At the r2SCAN+rVV10 level, (La, Li) co-doped anatase TiO$_{2}$ (1 La_Ti + 1 Li_i in 16 f.u.) (lowest-energy configuration found, zero stress, space group P1) (remark: not checked against measurements) shows an average La–ligand bond length of 2.338 angstrom, a La-site ECoN of 5.9, an average Ti–ligand bond length of 1.938 angstrom, a Ti-site ECoN of 5.6, an average Li–ligand bond length of 1.926 angstrom and a Li-site ECoN of 4.6.